First-principles data

We ran DFT (r2SCAN) on a germanium atom occupying a phosphorus lattice site (GeP) (site 2 of 2) in lithium titanium pyrophosphate (LiTiP2O7) (P21) (sublattice concentration 1/8) and found that its M_tot per cell is 3 μ_B and its maximum spin magnetic moment on a single atom is 0.720 μ_B.
We ran DFT-PBEsol on neutral hydrogen at an interstitial site (H_i) in AlGa6BAs8 (Pm) (32-atom supercell) (remark: doubtful) and found that its M_tot per cell is 0.333 μ_B and its maximum spin magnetic moment on a single atom is 0.067 μ_B.
When a neutral vacant silver site (VAg) in AgMgCl3 (R-3) (40-atom supercell) is calculated with r²SCAN+D4, the M_tot per cell is 1 μ_B and the maximum spin magnetic moment on a single atom is 0.202 μ_B.
We ran DFT-PBEsol on an iron atom occupying a cobalt lattice site (FeCo) in Ni3CoNb2 (P63/mmc) (sublattice concentration 1/6) (remark: doubtful) and found that its M_tot per cell is 4.842 μ_B.
We ran r²SCAN+rVV10 on a ruthenium atom occupying a sulfur lattice site (RuS) in gallium(II) sulfide (GaS) (R-3m) (sublattice concentration 1/14) and found that its M_tot per cell is 2 μ_B and its maximum spin magnetic moment on a single atom is 1.654 μ_B.
We ran r²SCAN+rVV10 on a beryllium atom occupying a silicon lattice site (BeSi) in eulytine (bismuth orthosilicate) (sublattice concentration 1/6) and found that its M_tot per cell is 2 μ_B and its maximum spin magnetic moment on a single atom is 0.147 μ_B.
We ran DFT (r2SCAN) on a calcium atom occupying a lanthanum lattice site (CaLa) (7-fold site) in YLa5O9 (P31m) (sublattice concentration 1/10) and found that its M_tot per cell is 1.001 μ_B and its maximum spin magnetic moment on a single atom is 0.112 μ_B.
We ran DFT (r2SCAN) on a neutral molybdenum-on-selenium antisite defect (MoSe) (site 3 of 4) in a sheet of Mo3WSe4Te4 (72-atom supercell) and found that its M_tot per cell is 2 μ_B and its maximum spin magnetic moment on a single atom is 1.609 μ_B.
We ran HSE12s on a neutral Pb vacancy in PbRu2ZrO6 (R3) (40-atom cell) and found that its M_tot per cell is 10 μ_B and its maximum spin magnetic moment on a single atom is 1.388 μ_B.
We ran r²SCAN+rVV10 on a chromium atom occupying a tin lattice site (CrSn) in kesterite-type CZTSe (doped with 20% chromium) and found that its M_tot per cell is 2.003 μ_B and its maximum spin magnetic moment on a single atom is 2.892 μ_B.
We ran r²SCAN+D4 on an iodine atom occupying a sulfur lattice site (IS) (site 2 of 2) in silicon disulfide (SiS2) (P21/c) (sublattice concentration 1/24) and found that its M_tot per cell is 1 μ_B and its maximum spin magnetic moment on a single atom is 0.263 μ_B.
When a carbon atom occupying a sulfur lattice site (CS) (4-fold site) in Bi2OS2 (P4/nmm) (doped with 25% carbon) is calculated with r²SCAN+D3(BJ) (remark: doubtful: the moment doesn't fit the electron count, so bands are partly filled on this k-mesh), the M_tot per cell is 1.611 μ_B and the maximum spin magnetic moment on a single atom is 0.988 μ_B.
We ran DFT (r2SCAN) on a chromium atom occupying a niobium lattice site (Cr_Nb) in NbTa2VC4 (R-3m) (sublattice concentration 1/4) (remark: doubtful) and found that its M_tot per cell is 1.139 μ_B.
When a neutral vacant bismuth site (VBi) in BiCuSrS3 (Cmcm) (36-atom supercell) is calculated with r²SCAN+rVV10 (remark: doubtful: the moment doesn't fit the electron count, so bands are partly filled on this k-mesh), the M_tot per cell is 2.882 μ_B and the maximum spin magnetic moment on a single atom is 0.237 μ_B.
We ran DFT (r2SCAN) on a magnesium atom occupying a lithium lattice site (MgLi) in LiHFeAsO5 (P-1) (sublattice concentration 1/4) (remark: not the ground state) and found that its M_tot per cell is 19 μ_B and its maximum spin magnetic moment on a single atom is 4.037 μ_B.
When Au substituting for Mg in MgC2 (P42/mnm) (12.5% Au) is calculated with DFT (LDA) (remark: doubtful), the M_tot per cell is 0.003 μ_B and the maximum spin magnetic moment on a single atom is 0.001 μ_B.
When a phosphorus atom occupying a selenium lattice site (PSe) (next to 1 Rh and 2 Sb) in a sheet of RhSbSe4 (sublattice concentration 1/24) is calculated with DFT (r2SCAN), the M_tot per cell is 1 μ_B and the maximum spin magnetic moment on a single atom is 0.283 μ_B.
We ran DFT (r2SCAN) on a gadolinium atom occupying a vanadium lattice site (Gd_V) in scheelite lutetium orthovanadate (sublattice concentration 1/4) and found that its M_tot per cell is 5 μ_B and its maximum spin magnetic moment on a single atom is 6.763 μ_B.
We ran DD-r²SCANH on a lead atom occupying an indium lattice site (PbIn) (site 2 of 7) in GaIn7Se6S2 (P3m1) (sublattice concentration 1/21) and found that its M_tot per cell is 1 μ_B and its maximum spin magnetic moment on a single atom is 0.164 μ_B.
We ran DFT (r2SCAN) on a copper atom occupying a silicon lattice site (CuSi) in nickel(II) orthosilicate (Ni2SiO4) (Fd-3m) (sublattice concentration 1/4) (remark: doubtful) and found that its M_tot per cell is 13 μ_B and its maximum spin magnetic moment on a single atom is 1.582 μ_B.
We ran SOGGA on a titanium atom occupying a mercury lattice site (TiHg) in SnHgCu2Te4 (I-42m) (sublattice concentration 1/4) (remark: doubtful) and found that its M_tot per cell is 0.447 μ_B and its maximum spin magnetic moment on a single atom is 0.397 μ_B.
When a neutral nitrogen-on-aluminum antisite defect (NAl) (site 1 of 4) in Al4GaN5 (Cm) (50-atom supercell) is calculated with r²SCAN+D3(BJ), the M_tot per cell is 2 μ_B and the maximum spin magnetic moment on a single atom is 0.676 μ_B.
When Zr substituting for Ca in Sr5Ca (Pmmn) (1 in 4) is calculated with DFT (r2SCAN) (remark: doubtful: the moment doesn't fit the electron count, so bands are partly filled on this k-mesh), the M_tot per cell is 9.501 μ_B and the maximum spin magnetic moment on a single atom is 2.568 μ_B.
We ran DFT (r2SCAN) on a bismuth atom occupying a selenium lattice site (BiSe) (site 2 of 4) in a sheet of Mo2WSe4Te2 (sublattice concentration 1/12) and found that its M_tot per cell is 1 μ_B and its maximum spin magnetic moment on a single atom is 0.282 μ_B.